formula	space group	case	functional	remark	result
IrPdTi6	Pm-3	point defect Co_{Ir}, on 1 of 4 sublattice sites	DFT (LDA)	-	density of states N(E) averaged over approximately EF ± 0.4 eV 1.422 states/eV per atom
Ce2AuP2O	C2/m	-	DFT-PBEsol	-	shortest interatomic contact 2.204 Å
Nb7Rh	R-3m	point defect V_{Rh}^0, Nb-rich environment, 32 atoms per supercell	MACE-MPA-0 (machine-learned potential)	-	formation energy E_f 2.53 eV
TaTi3Mo2Pt2	I4mm	-	r2SCAN+SOC	-	density of states N(E) averaged over approximately EF ± 0.4 eV 0.630 states/eV per atom
CuN2P	I-42d	point defect Sc_{Cu}, on 1 of 8 sublattice sites	DFT-HSE06	doubtful: the moment doesn't fit the electron count, so bands are partly filled on this k-mesh	theoretical widest gap in the density of states around EF 2.547 eV; theoretical electronic gap between occupied and empty levels 0.000 eV; total spin magnetic moment of the cell 1.75 μB; highest spin moment of any atom 0.793 μB
MgPb7Se8	C2/m	-	PET-OMAD-S (machine-learned potential)	-	G_VRH 22.64 GPa; modulus of elasticity (Hill average) 58.69 GPa; ν_VRH 0.296; polycrystalline P-wave velocity 3.131 km/s; shear sound speed (polycrystalline) 1.685 km/s; elastic-constant Debye temperature TD 185.7 K
CaFe2SiP	I4mm	-	PBEsol+DMFT	-	largest paramagnetic-state d-shell local moment at long times 0.316 μB; largest instantaneous d-electron local moment 1.677 μB; quasiparticle mass enhancement factor m*/mb 1.415
Fe4Pt3Pd2	C2/m	(001) surface, 23.0 Å film	DFT-PBEsol	-	γ_surf 2.44 J/m²
naquite (FeSi)	-	point defect Sn_{Fe}, dopant: Sn, 12.5%	DFT-r2SCAN	-	total spin magnetic moment of the cell 2.078 μB; highest spin moment of any atom 0.497 μB
Cs2Po5(0 0 1) surface	C2/m	film 15.9 angstroms in thickness	HSEsol	-	ionization energy 3.52 eV
AsB4Bi2P	R3m	-	DFT-HSE06	-	lattice constant a 6.188 Å; lattice parameter b 3.573 Å; unit-cell parameter c 11.92 Å; D_calc 7.257 g/cm3; average nearest-neighbor distance 2.090 Å; average bond length from Bi to its 4 closest atoms 2.282 Å
CaPPt(1 1 0) surface	P213	film 8.7 angstroms in thickness	PET-OMat-S (machine-learned potential)	-	γ_surf 0.80 J/m²